First-principles data

Q: What does PBEsol on HSE06 geometries give for interstitial Au in wurtzite GaN [P63mc] (charge 0, spin 1/2, about C1 symmetry, nucleus: Ga with 2 N at 1.90 to 1.91 Å, 1 Au at 2.29 Å and 3 Ga at 2.50 to 2.72 Å, part of the defect and with the most spin) (remark: the isotropic part lacks core polarization)?
A: The Fermi contact term for ⁶⁹Ga is 2659 MHz and the Ga-69 dipolar hyperfine constant A_dip (A∥ = A_iso + 2A_dip) is 76.9 MHz.